First-principles data

SrZn2TiTaN5 (Cc)
functional: HSE06
remark: without LO-TO splitting
ω_max(Γ): 884 cm⁻¹

CsLi2Tl2ScF8 (P-3m1)
functional: r2SCAN
volume: 17 Å³ per atom

Zr7NbW (R3), (0001) surface
functional: r2SCAN
surface energy per unit area: 1.8 J m⁻²

Th3P4-type Th3As4, temperature: 600, bands: hse06, carriers: electrons, doping: 19
functional: strained cells' levels (r2SCAN, without spin-orbit coupling)
deformation potential constant E_1 for electrons: 3.4 eV

Sc3Au3Sb4 (I-43d)
functional: r2SCAN+rVV10
bulk modulus B: 95 GPa

Li2VO3 (C2/m)
functional: r2SCAN+U
calculated E_gap: 1.5 eV

CsCuO (I41/acd)
functional: r2SCAN+U
bulk modulus B: 22 GPa

Cs2BeSnTe4 (C2/c)
functional: r2SCAN
formation enthalpy: -0.8 eV/atom

HfZr2Ta2O11 (C2), temperature: 300
functional: Boltzmann equation in the hybrid HSE06
mean phonon thermal conductivity at room temperature from Boltzmann transport with the HSE06 hybrid functional: 8.39 W/m-K
phonon thermal conductivity κ_ph in the direction where it is lowest, from the Boltzmann equation with HSE06 at room temperature: 2.58 W/m-K
ratio of largest to smallest principal lattice thermal conductivity at room temperature from the phonon Boltzmann equation at the HSE06 level: 4.45
mode-averaged relative phonon linewidth ⟨Γ/ω⟩ (HSE06 + BTE, 300 K): 1.98 %
off-diagonal fraction κ_OD/κ_L at room temperature from phonon Boltzmann transport at the HSE06 level: 6.67 %

Mg2HgTe3 (I-4m2)
functional: r2SCAN+rVV10
magnetization M: 0.0 μ_B/atom

Ba2Au3Zn (Fmmm)
functional: r2SCAN
formation enthalpy: -0.7 eV/atom

Ni3Zn3Ge4 (Im-3m), (411) surface, no spin
functional: r2SCAN
electron work function: 4.5 eV

FeCo4Al3 (P4/mmm)
functional: r2SCAN
remark: the magnetic order is undecided
magnetization M: 0.7 μ_B/atom

Lu5TiPt6(013) (Amm2)
functional: r2SCAN
surface energy per unit area: 1.5 J m⁻²

Y4AsSe3(0001) (P63/mmc)
functional: PBEsol
surface energy per unit area: 1.2 J m⁻²

MnFe3 (Fm-3m), double counting: fixed, bands: r2scan, kelvin: 600
functional: r2SCAN+DMFT at 600 K with a fixed double counting
relative change in resistivity for a tenfold reduction in the assumed scattering rate: 7 %
paramagnetic PF (DMFT, 600 K): 0.0 μW/(cm K²)
paramagnetic DMFT electronic thermal conductivity at 600 K: 16.6 W/m-K